Crystal; Space group; Functional; Remark; Mixing enthalpy with respect to F-43m CdTe and F-43m HgTe [meV per atom]
cubic ordered Cd0.75Hg0.25Te; P-43m, No. 215; r2SCAN+D3(BJ); doubtful: it includes the strain energy of another functional's geometry; 3.444